| Formula | Symmetry | System | Method | Remark | Result |
|---|---|---|---|---|---|
| gas-phase dissociative ionization e⁻ + Mo(cod)(CO)4 → Mo(CO)4 + cod⁺ + 2 e⁻ | - | cod: 1,5-cyclooctadiene | B2GP-PLYP-D3(BJ)//ωB97X-D3(BJ) | not checked against measurements | thermochemical threshold energy at 0 K 11.10 eV |
| an N dangling bond (backed by two Si and one Ga) near the interface of Si3N4 on the polar faces of GaN | - | 1.1 Å into the amorphous Si3N4 from interface 1, the Ga face, (0001), of GaN against Si3N4, total charge 0, reaction: N• + H2 → N-H + H | HISS | one path at one site in one model; the released atom ends up bonded, not free; an end point may not be fully relaxed; the path dips below its end; the products have a lower arrangement; not checked against measurements | reaction energy (final less initial state) -1.06 eV |
| a regular Al-O bond near the interface of amorphous Al2O3 on amorphous InGaZnO4 | - | 0.3 Å into the amorphous InGaZnO4 from interface 1, total charge 0, reaction: among the atoms of Al-O + H2, a step that breaks In-O, Zn-O, Zn-O and H-H and forms Zn-O, Zn-H, Zn-O and O-H | RPBE | one path at one site in one model; a more direct path may be much lower; not checked against measurements | energy of the transition state relative to the neutral site alone and H2 in the gas 2.51 eV |
| Ba2BiSb2 | Immm | r2SCAN structure, axes a < b < c | DFT (r2SCAN) | without dispersion, so weakly bound layers or chains may lie too far apart | ballistic conductance per area (across the (111) plane) 0.286 ×10¹⁵ S/m² |
| amorphous Si3N4 with 4.3 NH2 and 4.3 NH per nm² | - | tricarbonyl(2,3-dimethylbutadiene)ruthenium adsorbed on a full inhibitor layer of acetic acid (bound by AcOH + NH2* → C2H3O2* + NH3; 4.3 per nm²), less one molecule per cell,, 1.16 nm² cell | transition-state theory on HSE06-D3(BJ)//r²SCAN+rVV10 | not checked against measurements; one patch of a glass that a learned potential made; the slab has a lower form; with estimated vibrations | Arrhenius activation energy of molecular desorption (250 °C) 0.71 eV; log10 of the rate constant of molecular desorption in s⁻¹ (150 °C) 10.0; log10 of the rate constant of molecular desorption in s⁻¹ (250 °C) 11.6; log10 of the rate constant of molecular desorption in s⁻¹ (350 °C) 12.7 |
| short-circuited Pt/PbTiO3/Pt heterostructure (tetragonal P4mm film, all layers (001)-oriented) | - | 17 cation planes thick, ending in PbO, fcc Pt strained to fit the film, abrupt single-domain model, with La in place of all the outermost cations at its top interface, polarized away from the top interface, planes counted from the interface that the polarization points away from | r²SCAN+rVV10 | not checked against measurements | density of states at the Fermi level in cation plane 1 0.032 per eV per cation; density of states at the Fermi level in cation plane 2 0.014 per eV per cation; density of states at the Fermi level in cation plane 3 0.0019 per eV per cation; density of states at the Fermi level in cation plane 4 0.00098 per eV per cation; density of states at the Fermi level in cation plane 5 6e-05 per eV per cation; density of states at the Fermi level in cation plane 6 4.4e-05 per eV per cation |
| Ge (001) (2×1 phase, H-capped elsewhere) | - | band of the antisymmetric Ge-H stretch of GeH3 bonded to Ge (2 modes per cell) at the reacting site before the step GeH3* → GeH* + H2(g) (at the two atoms of one dimer (Ge-GeH3 and Ge-H)), 2.6 nm² cell | r²SCAN+rVV10 | - | mean length of the stretching bonds 1.530 Å; Cartesian force constant between the bond's two atoms (along the bond) 15.7 eV/Å² |
| CH3NCCH2 adsorbed on Ru/Si-terminated CsCl-type RuSi(110) | - | - | RPBE//rev-vdW-DF2 | the same calculation in rev-vdW-DF2 missed its lab check | adsorption energy (negative if bound) -0.51 eV; formation energy (against CH4(g), NH3(g) and H2(g)) 4.86 eV |